Simulation summary

formula, space group, system, method, highest local vibrational mode (LVM) frequency with only this atom allowed to move [cm^-1], middle principal Einstein frequency of the atom with the rest of the lattice held fixed [cm^-1], "ν̃_E (softest axis, all other atoms fixed) [cm^-1]"
diamond cubic Si, Fd-3m, "Ag on Si's site next to interstitial H, charge -1, Cs symmetry, atom: the defect's H, with 1 Si and 1 Ag as neighbours", r2SCAN meta-GGA, 1742, 1191, 315